Computed values

A Ca atom occupying a Sc lattice site (CaSc) in cubic scandium trialuminide in Pm-3m was studied in optB86b-vdW on r2SCAN geometries (remark: not checked against measurements), where its dissolution energy of Ca with elemental bulk Ca and Sc as reference states equals 1.18 eV.